Computed values

## LaPtP (P6_3/mmc)
DFT-r2SCAN results
mass per unit volume: 9.53 g/cc
formation energy with respect to competing phases: -91 meV/atom
atomisation energy per atom: 5.88 eV/atom
electronic density of states at the Fermi level N(EF): 0.28 per eV per atom

## V2AlB5 (R-3m)
DFT-r2SCAN results
mass per unit volume: 4.48 g/cc
atomisation energy per atom: 6.04 eV/atom
electronic density of states at the Fermi level N(EF): 0.369 per eV per atom

## V4ZnGe3 (I4/mcm)
DFT-r2SCAN results
mass per unit volume: 7.09 g/cc
formation energy with respect to competing phases: 41 meV/atom
atomisation energy per atom: 4.27 eV/atom
electronic density of states at the Fermi level N(EF): 0.38 per eV per atom

## Cs5GdO4 (P21/m)
DFT-r2SCAN results
mass per unit volume: 5.09 g/cc
formation energy with respect to competing phases: -5 meV/atom
atomisation energy per atom: 3.68 eV/atom

## BeInF3 (Pbcm)
r²SCAN+rVV10 results
mass per unit volume: 4.31 g/cc
atomisation energy per atom: 4.65 eV/atom

## ordered Pd4Sb0.5P0.5 (P-4)
DFT-r2SCAN results
mass per unit volume: 10.55 g/cc
formation energy with respect to competing phases: 55 meV/atom
atomisation energy per atom: 4.21 eV/atom
electronic density of states at the Fermi level N(EF): 0.52 per eV per atom

## SmSF (Amm2)
DFT-r2SCAN results
mass per unit volume: 6.40 g/cc
formation energy with respect to competing phases: 19 meV/atom
measured: SmSF (tetragonal PbFCl type, P4/nmm): density 6.49 g/cm³ (X-ray density)

## LiMo2Ni6 (Immm)
DFT-r2SCAN results
mass per unit volume: 8.65 g/cc
formation energy with respect to competing phases: 82 meV/atom
atomisation energy per atom: 4.49 eV/atom
electronic density of states at the Fermi level N(EF): 0.67 per eV per atom

## Mg7Ga4B12 (R3m), NM calculation
DFT-r2SCAN results
mass per unit volume: 3.70 g/cc
atomisation energy per atom: 4.35 eV/atom
electronic density of states at the Fermi level N(EF): 0.216 per eV per atom

## PrNi2P2 (I4/mmm)
DFT-r2SCAN results
mass per unit volume: 7.08 g/cc
formation energy with respect to competing phases: 2 meV/atom
electronic density of states at the Fermi level N(EF): 0.34 per eV per atom

## NdNiSb (P6_3mc)
DFT-r2SCAN results
mass per unit volume: 7.94 g/cc
electronic density of states at the Fermi level N(EF): 0.366 per eV per atom

## CsPaO3 (Cmcm)
r²SCAN+rVV10 results
mass per unit volume: 6.89 g/cc
atomisation energy per atom: 6.49 eV/atom

## Ca2AuN (Cmcm)
DFT-PBE results
mass per unit volume: 6.01 g/cc
formation energy with respect to competing phases: -41 meV/atom
atomisation energy per atom: 3.83 eV/atom
electronic density of states at the Fermi level N(EF): 0.09 per eV per atom

## Pb2(HF2)(PF6)F2 (P-1)
r²SCAN+rVV10 results
mass per unit volume: 5.91 g/cc
formation energy with respect to competing phases: -10 meV/atom
atomisation energy per atom: 4.13 eV/atom

## ZrCuSiAs (P4/nmm)
DFT-r2SCAN results
mass per unit volume: 6.63 g/cc
formation energy with respect to competing phases: 15 meV/atom
atomisation energy per atom: 4.95 eV/atom
electronic density of states at the Fermi level N(EF): 0.16 per eV per atom

## MgBe15S16 (I-43m)
DFT-r2SCAN results
mass per unit volume: 2.34 g/cc
formation energy with respect to competing phases: 24 meV/atom

## Nd2NiAs2 (P-4m2)
DFT-PBE results
mass per unit volume: 7.12 g/cc
formation energy with respect to competing phases: 88 meV/atom
electronic density of states at the Fermi level N(EF): 0.19 per eV per atom

## ThCuAsO (P4/nmm)
HSE06+D3 results
mass per unit volume: 10.12 g/cc
formation energy with respect to competing phases: -83 meV/atom

## Y10Mg11In12O44 (P1)
DFT-r2SCAN results
mass per unit volume: 5.20 g/cc
formation energy with respect to competing phases: 43 meV/atom
atomisation energy per atom: 5.56 eV/atom

## rutile CrO2 (P4_2/mnm)
DFT-r2SCAN results
mass per unit volume: 4.94 g/cc
formation energy with respect to competing phases: -26 meV/atom
atomisation energy per atom: 5.24 eV/atom
electronic density of states at the Fermi level N(EF): 0.14 per eV per atom
measured: density 4.89 g/cm³ (rutile, X-ray density), cohesive energy 5.16 eV per atom

## ScMoRu2 (Fm-3m)
r²SCAN+rVV10 results
mass per unit volume: 9.38 g/cc
atomisation energy per atom: 6.14 eV/atom
electronic density of states at the Fermi level N(EF): 0.682 per eV per atom

## Na3GaF6 (P21/c)
DFT-r2SCAN results
mass per unit volume: 3.48 g/cc
formation energy with respect to competing phases: -39 meV/atom
atomisation energy per atom: 4.16 eV/atom

## Ir4ZnB3 (Pmmm)
DFT-r2SCAN results
mass per unit volume: 15.24 g/cc
atomisation energy per atom: 6.16 eV/atom
electronic density of states at the Fermi level N(EF): 0.304 per eV per atom

## Ni2Sn (P6_3/mmc)
DFT-r2SCAN results
mass per unit volume: 9.61 g/cc
formation energy with respect to competing phases: 84 meV/atom
atomisation energy per atom: 4.28 eV/atom
electronic density of states at the Fermi level N(EF): 0.60 per eV per atom